Simulation summary

With r2SCAN meta-GGA, we obtain for V<sub>5</sub>CAs<sub>3</sub> in P6<sub>3</sub>/mcm, No. 193 (ISPIN = 1) a heat of formation of -0.50 eV atom⁻¹.
Calculations on scandium niobate (ScNbO<sub>4</sub>) in C2/c, No. 15 with r2SCAN meta-GGA yield a heat of formation of -3.34 eV atom⁻¹.
Calculations on Mn7As10O18Cl8 in P-1 with r2SCAN+U+rVV10 yield a heat of formation of -1.52 eV atom⁻¹.
Calculations on orthorhombic antiperovskite Sr<sub>3</sub>SiO with r2SCAN+rVV10 yield a heat of formation of -1.53 eV atom⁻¹.
Calculations on Cu<sub>2</sub>TeCl<sub>2</sub> in P-1, No. 2 with r2SCAN+rVV10 yield a heat of formation of -0.51 eV atom⁻¹.
With r2SCAN meta-GGA, we obtain for Fe7Ga3 in R-3m a heat of formation of -0.05 eV atom⁻¹.
Calculations on In<sub>2</sub>TeSe<sub>4</sub> in P1, No. 1 (ISPIN = 1) with r2SCAN meta-GGA yield a heat of formation of -0.43 eV atom⁻¹.
With r2SCAN meta-GGA, we obtain for MgRhIn<sub>4</sub> in I4/mcm, No. 140 a heat of formation of -0.30 eV atom⁻¹.
Calculations on MoPt3Si4 in Pnma with r2SCAN meta-GGA yield a heat of formation of -0.66 eV atom⁻¹.
With r2SCAN meta-GGA, we obtain for CdBe<sub>4</sub>Te<sub>5</sub> in I-4m2, No. 119 a heat of formation of -0.45 eV atom⁻¹.
With r2SCAN meta-GGA, we obtain for Ra<sub>3</sub>Ru<sub>2</sub>O<sub>7</sub> in I4/mmm, No. 139 a heat of formation of -2.07 eV atom⁻¹.
With r2SCAN+rVV10, we obtain for Ag<sub>2</sub>MgGeS<sub>4</sub> in Pc, No. 7 a heat of formation of -0.64 eV atom⁻¹.
With r2SCAN+U, we obtain for ZnRuO4 in P2/c a heat of formation of -1.01 eV atom⁻¹.
With r2SCAN+rVV10, we obtain for CaRu<sub>15</sub>C<sub>64</sub>O<sub>64</sub> in C2/m, No. 12 a heat of formation of -0.68 eV atom⁻¹.
With r2SCAN meta-GGA, we obtain for SrLaAl in P63/mmc a heat of formation of -0.24 eV atom⁻¹.
Calculations on LaIn<sub>7</sub>Se<sub>20</sub> in Cm, No. 8 with r2SCAN+rVV10 yield a heat of formation of -0.54 eV atom⁻¹.
Calculations on Sr6Sn2O in P21/c with r2SCAN+rVV10 yield a heat of formation of -1.16 eV atom⁻¹.
With r2SCAN+rVV10, we obtain for Mg<sub>3</sub>TeSe<sub>2</sub> in Cc, No. 9 a heat of formation of -1.30 eV atom⁻¹.
With r2SCANh, we obtain for Sr3TiO5 in I4/mcm a heat of formation of -3.21 eV atom⁻¹.
Calculations on Zn7CoTa16N32 in P1 with r2SCAN meta-GGA yield a heat of formation of -0.98 eV atom⁻¹.
With r2SCAN meta-GGA, we obtain for TmLuOs in Pnma, No. 62 a heat of formation of -0.35 eV atom⁻¹.
Calculations on InSb<sub>2</sub>Se in P4/mmm, No. 123 with GGA-PBEsol yield a heat of formation of -0.17 eV atom⁻¹.
Calculations on W<sub>26</sub>Ge in Im-3m, No. 229 (ISPIN = 1) with r2SCAN meta-GGA yield a heat of formation of 0.04 eV atom⁻¹.
With GGA-PBEsol, we obtain for Ta<sub>4</sub>W in I4/m, No. 87 a heat of formation of -0.05 eV atom⁻¹.
Calculations on PrCrThN<sub>3</sub> in Imm2, No. 44 with r2SCAN+rVV10 yield a heat of formation of -1.52 eV atom⁻¹.
Calculations on TaMo<sub>2</sub> in I4/mmm, No. 139 with r2SCAN+rVV10 yield a heat of formation of -0.18 eV atom⁻¹.
With r2SCAN meta-GGA, we obtain for Y4P3S in I4/mmm a heat of formation of -2.04 eV atom⁻¹.
With r2SCAN meta-GGA, we obtain for ZnBe<sub>3</sub>O<sub>4</sub> in I-42m, No. 121 a heat of formation of -2.56 eV atom⁻¹.
Calculations on Mg2CdTe3 in Cc with r2SCAN meta-GGA yield a heat of formation of -0.90 eV atom⁻¹.
With HSEsol, we obtain for cassiterite (stannic oxide) a heat of formation of -1.78 eV atom⁻¹. Experiment gives it a formation enthalpy of -138.8 kcal/mol (rutile).
Calculations on germanium(IV) sulfide-II with r2SCAN+rVV10 yield a heat of formation of -0.40 eV atom⁻¹. Experimentally, GeS2 (phase not stated) has a formation enthalpy of -125.4 kJ/mol, or -0.4332 eV/atom (298 K).
Calculations on HfAu<sub>3</sub> in Pmmn, No. 59 with r2SCAN meta-GGA yield a heat of formation of -0.52 eV atom⁻¹.